DFT results

Ga2GeO5 [Pnnm, No. 58] was studied in HSE06 with spin-orbit coupling where it matters, over all directions, where its electron band mass equals 0.33 m0. Within r2SCAN+rVV10, InGa3(BO3)4 [R-3] is found to have an electron band mass of 0.54 m0.